compound; system; functional; remark; overall reaction energy per removed atom [eV]
HfF4(100) with one added HfF4 unit; reaction Hf* + 4 F* + 3 Hacac(g) → HfF(acac)3(g) + 3 HF(g) at the added Hf atom (originally bonded to 6 F), 1.52 nm² cell; HSE06-D3(BJ)//r²SCAN+rVV10; r2SCAN+rVV10 missed its lab check on which materials etch; 1.45
non-crystalline HfF4; reaction Hf* + 4 F* + Hhfac(g) → Hf vacancy + HfF3(hfac)(g) + HF(g) at a top Hf atom (originally bonded to 6 F), periodic surface cell, 1.39 nm² in area; rev-vdW-DF2//r²SCAN+rVV10; "r2SCAN+rVV10 missed its lab check on which materials etch; one site of one small amorphous model"; 2.21
amorphous Al2O3 film surface carrying 7.2 fluorine atoms per nm²; reaction Al* + 3 F* + 2 Hacac(g) → Al vacancy + AlF(acac)2(g) + 2 HF(g) at a top Al atom (originally bonded to 2 O and 2 F), periodic surface cell, 1.11 nm² in area; RPBE//r²SCAN+rVV10; "r2SCAN+rVV10 missed its lab check on which materials etch; one patch of a glass that a learned potential made; the surface is metastable, as it has a lower form"; 1.24
δ-ZnCl2(100); reaction Zn* + 2 Cl* + 2 N2H4(g) → Zn vacancy + ZnCl2(N2H4)2(g) at a top Zn atom (originally bonded to 4 Cl), 1.82 nm² cell; RPBE//r²SCAN+rVV10; not checked against measurements; -0.06